Simulation summary

With r²SCAN+U, we obtain for MnO2 (Pbcn) a computed minimum direct band gap of 1.41 eV. Measurements on MnO2 (β, P42/mnm) find a band gap of 0.26 eV.
Calculations on InMoF6 (R-3) with r²SCAN yield a computed minimum direct band gap of 2.05 eV.